amorphous SiO2 with 4.1 F per nm², with adsorbed O3, 0.69 intact molecules per nm² by rev-vdW-DF2//r²SCAN+rVV10 (remark: not checked against measurements; one small patch, and a learned potential made the glass; the surface is metastable, as it has a lower form) => Ead (negative values indicate attraction to the surface) -0.29 eV
hexafluoroacetylacetone (enol) adsorbed on bare W(110), 0.88 intact molecules per nm² by rev-vdW-DF2 (remark: the same calculation in r2SCAN+rVV10 missed its lab check) => Ead (negative values indicate attraction to the surface) -3.24 eV
HF adsorbed on hydroxylated bixbyite In2O3(111) with 3.4 × 10¹⁴ bridging OH per cm², 0.56 intact molecules per nm² by RPA@PBEsol//r²SCAN+rVV10 (remark: not checked against measurements; at best metastable, as a reacted form is lower in r2SCAN+rVV10) => Ead (negative values indicate attraction to the surface) -0.76 eV
N2 adsorbed on a bare CoSi2(111) slab with a Si-Co-Si surface trilayer, 0.91 intact molecules per nm² by RPBE (remark: not checked against measurements) => Ead (negative values indicate attraction to the surface) 0.04 eV
hexafluoroacetylacetone (enol) adsorbed on hydroxylated α-Al2O3(0001), with 15.3 bridging OH per nm², coverage 0.73 per nm², intact by HSE06-D3//r²SCAN+rVV10 (remark: not checked against measurements; at best metastable, as a reacted form is lower in r2SCAN+rVV10) => Ead (negative values indicate attraction to the surface) -0.75 eV
SiCl4 adsorbed on Si-terminated tetragonal MoSi2(112) precovered with 3.2 CH per nm², 1.24 nm² cell by optB88-vdW//rev-vdW-DF2 (remark: the same calculation in rev-vdW-DF2 missed its lab check on clean surfaces) => adsorption energy, with more negative values meaning stronger binding -0.59 eV, change in adsorbate binding energy from the clean surface (positive = weakened, negative = strengthened) -0.07 eV
InCl3 on mono-H-terminated Si(100)-(2×1), both dimer atoms carrying one H each, 0.85 intact molecules per nm² by HSE06-D3//r²SCAN+rVV10 (remark: not checked against measurements; counts from the monomer, though the vapour can be largely dimers; at best metastable, as a reacted form is lower in r2SCAN+rVV10) => Ead (negative values indicate attraction to the surface) -0.89 eV
SiH3OC(CH3)(CHC(CH3)(O)) adsorbed on Rh(211) by RPBE//rev-vdW-DF2 (remark: the same calculation in rev-vdW-DF2 missed its lab check; a lower, chelated state may have been missed) => adsorption energy, with more negative values meaning stronger binding -0.66 eV, formation energy relative to CH4(g), H2O(g), SiH4(g) and H2(g) 5.54 eV
atomic S adsorbed on hydroxylated anatase TiO2(001), with 4.7 terminal OH per nm², coverage 0.78 per nm² by HSE06-D3//r²SCAN+rVV10 (remark: not checked against measurements; the real surface's reconstruction is left out) => Ead (negative values indicate attraction to the surface) -1.60 eV
HCN on Ir(111) with 6.8 preadsorbed CN per nm², cell cross-section 1.03 nm^2 by r²SCAN+rVV10//rev-vdW-DF2 (remark: the same calculation in rev-vdW-DF2 missed its lab check on clean surfaces; the search may have missed a lower arrangement of the layer) => adsorption energy, with more negative values meaning stronger binding -1.53 eV, change in adsorbate binding energy from the clean surface (positive = weakened, negative = strengthened) 0.13 eV
CO adsorbed on Si0.5Ge0.5(100)-(2×1), with one H on each dimer atom, coverage 0.82 per nm², intact by ωB97M-V//r²SCAN+rVV10 (remark: not checked against measurements; one random arrangement of the alloy; at best metastable, as a reacted form is lower in r2SCAN+rVV10) => Ead (negative values indicate attraction to the surface) -0.19 eV
Si2H6 adsorbed on Ru(0001) precovered with 11.8 O per nm², 1.02 nm² cell by optB88-vdW//rev-vdW-DF2 (remark: the same calculation in rev-vdW-DF2 missed its lab check on clean surfaces; it may split as it lands) => adsorption energy, with more negative values meaning stronger binding -0.63 eV
SiH4(ads) on Mo3Si(110) with Si termination by r²SCAN+rVV10//rev-vdW-DF2 (remark: the same calculation in rev-vdW-DF2 missed its lab check) => adsorption energy, with more negative values meaning stronger binding -1.52 eV
Sc(acac)3 adsorbed on Al/Sc-terminated Al3Sc(111) precovered with 1.5 acac per nm², 2.03 nm² cell, acac: acetylacetonate by optB88-vdW//rev-vdW-DF2 (remark: the same calculation in rev-vdW-DF2 missed its lab check on clean surfaces) => adsorption energy, with more negative values meaning stronger binding -2.75 eV, change in adsorbate binding energy from the clean surface (positive = weakened, negative = strengthened) 0.39 eV
MoO2F2 adsorbed on Mo(110) by rev-vdW-DF2 (remark: this method missed its lab check) => adsorption energy, with more negative values meaning stronger binding -4.05 eV, formation energy w.r.t. Mo(s) + HF(g) + H2O(g) + H2(g) -4.48 eV
SiH3F adsorbed on Si-terminated IrSi(011) (axes b < a < c) by r²SCAN+rVV10//rev-vdW-DF2 (remark: the same calculation in rev-vdW-DF2 missed its lab check; some starts fell apart, so it may be short-lived) => adsorption energy, with more negative values meaning stronger binding -0.37 eV, formation energy taking HF(g), SiH4(g) and H2(g) as reference states -1.52 eV
adsorbed N2 on the Ru/Si-terminated (110) surface of CsCl-type RuSi by optB88-vdW//rev-vdW-DF2 (remark: the same calculation in rev-vdW-DF2 missed its lab check) => adsorption energy, with more negative values meaning stronger binding -0.53 eV, E_form using NH3 gas and H2 gas as references 1.02 eV
HCl/α-MoO3(010) adsorption system, bare surface, 0.77 intact molecules per nm² by HSE06-D3//r²SCAN+rVV10 (remark: not checked against measurements) => Ead (negative values indicate attraction to the surface) -0.19 eV
SiI4 adsorbed on Si-terminated PtSi(011) (axes b < a < c) by optB88-vdW//rev-vdW-DF2 (remark: the same calculation in rev-vdW-DF2 missed its lab check; a pose with a barely broken bond is lower; some starts fell apart, so it may be short-lived) => adsorption energy, with more negative values meaning stronger binding -0.84 eV, formation energy taking HI(g), SiH4(g) and H2(g) as reference states -3.58 eV
CH2NH(ads) on TaSi2(10-12) with Si termination by r²SCAN+rVV10//rev-vdW-DF2 (remark: the same calculation in rev-vdW-DF2 missed its lab check; the surface itself rearranges) => adsorption energy, with more negative values meaning stronger binding -2.23 eV, formation energy taking CH4(g), NH3(g) and H2(g) as reference states 0.45 eV
SiCl4 on the TiN(111) surface passivated by a complete layer of NH where the next N layer would be, 1.08 intact molecules per nm² by RPA@PBEsol//r²SCAN+rVV10 (remark: not checked against measurements; an idealized termination) => Ead (negative values indicate attraction to the surface) -0.32 eV
GaMe3 adsorbed on diamond(100)-(2×1), with one H on each dimer atom, 0.99 intact molecules per nm² by HSE06-D3//r²SCAN+rVV10 (remark: not checked against measurements) => Ead (negative values indicate attraction to the surface) -0.48 eV
SiH2 adsorbed on the clean m-ZrO2(-111) surface, 0.75 intact molecules per nm² by rev-vdW-DF2//r²SCAN+rVV10 (remark: not checked against measurements; a bond of the surface opens) => Ead (negative values indicate attraction to the surface) -1.90 eV
CH3I(ads) on NbSi2(10-12) with Si termination by rev-vdW-DF2 (remark: this method missed its lab check) => adsorption energy, with more negative values meaning stronger binding -0.69 eV, formation energy taking CH4(g), HI(g) and H2(g) as reference states -0.03 eV